{"formula": "PbMgSSe (11-20) surface", "sg": "R3m, rhombohedral", "case": "8.0 Å thin film", "xc": "DFT-PBEsol", "mean distance to the nearest neighbour [Å]": 2.546, "distance between the film's outermost nuclei [Å]": 6.690, "shortest distance between two atoms [Å]": 2.436}